First-principles data

[MACE-MPA-0 (machine-learned potential)] Co2AuSn4 (R-3m): K_0 = 99 GPa
[hybrid DFT (HSE06)] HfCo2Al5 (I4/mmm), (100) surface, 7.9 Å film: density of states within about 0.2 eV of the Fermi energy = 0.480 states/eV per atom